Simulation summary

BaZrO3 in Pm-3m, no. 221, cleavage along the (110) plane, Pm-3m perovskite, cleavage through an atomic plane with its atoms shared between the two fracture surfaces, O termination on both by DFT (r2SCAN) (remark: this cut was chosen for its relaxed work, and a flat one may break fewer bonds) → normal traction T_n at rigid opening δ = 0.15 Å 14.5 GPa, normal traction T_n at rigid opening δ = 0.3 Å 23.1 GPa, normal traction T_n at rigid opening δ = 0.45 Å 27.4 GPa, normal traction T_n at rigid opening δ = 0.6 Å 28.7 GPa, normal traction T_n at rigid opening δ = 0.8 Å 27.6 GPa, normal traction T_n at rigid opening δ = 1.05 Å 23.8 GPa
Si dangling bond bonded to two O atoms and one Si atom near the interface between SiO2 and Si(110), 1.4 Å into the amorphous SiO2 from interface 1, total charge 0, reaction: Si-F + H2O → Si-OH + HF by HISS + transition-state theory with a kT/h prefactor (remark: one path at one site in one model; a route with other bond changes is lower; not checked against measurements) → log10(k_f/s⁻¹) with zero-point energy correction at 125 °C -10.4, log10(k_f/s⁻¹) with zero-point energy correction at 400 °C -0.6